{"formula": "3C-carborundum", "sg": "F-43m, No. 216", "case": "Rh_Si center, energetically preferred configuration in each charge state", "xc": "HSE06", "remark": "the spin is unsure; not checked against measurements", "lowest principal elastic dipole moment at charge -1 and E_F = E_v (positive sign: defect expands the lattice) [eV]": 4.6, "second-largest principal value of the elastic dipole tensor P_ij at q = -1 with the Fermi level at the valence band edge (positive sign for expansion) [eV]": 10.6, "P_max(q = -1, E_F = E_VBM), largest eigenvalue of the elastic dipole tensor (positive = expansion) [eV]": 10.6}